| Crystal | Symmetry | System | Theory | Nearest C–Ir separation [angstrom] | Distance from C to the nearest ideal Ir lattice site [angstrom] | Carbon hopping distance [angstrom] |
|---|---|---|---|---|---|---|
| Ir | Fm-3m | C migration by the interstitial mechanism, at the highest saddle for diffusion in three dimensions, C next to 3 Ir | r2SCAN | 1.86 | 1.59 | 1.66 |